Computed values

FeKP2O7 in P21/c
functional: DFT-HSE06
calculated band gap: 4.04 eV

AlFeV6 in Pm-3
functional: DFT-r2SCAN
interband ε2 (0.5 eV): 110
interband ε2 (0.75 eV): 91
interband ε2 (1 eV): 71
interband ε2 (1.25 eV): 59
interband ε2 (1.5 eV): 46
interband ε2 (2 eV): 30

AuCuCaP in P4/nmm
functional: DFT-r2SCAN
remark: metallic, and in good metals electrons carry most of the heat
bulk over shear modulus: 2.82
longitudinal sound speed: 3.96 km/s
transverse sound speed: 1.94 km/s
mean sound speed: 2.18 km/s
Debye temperature: 244 K
minimum lattice thermal conductivity: 0.62 W/(m K)

CsGa3Se2O6F6 in P63mc
functional: DFT-r2SCAN
distance to the next valence band: 0.00 eV

Al6GaAu2 in Immm
functional: DFT-r2SCAN
energy of formation: -0.33 eV/atom

PaSc2Cs3Se6 in C2/m
functional: r2SCAN+rVV10
largest spin moment within a sphere: 1.07 μB

FeZrHf2 in Cmcm
functional: DFT-r2SCAN
resistivity times mean free path along worst axis: 31.5 ×10⁻¹⁶ Ω m²

AgTiHf2 in P4/mmm
functional: DFT-r2SCAN
mean Bader charge (Hf): 0.21 e
mean Bader charge (Ti): 0.64 e
mean Bader charge (Ag): -1.06 e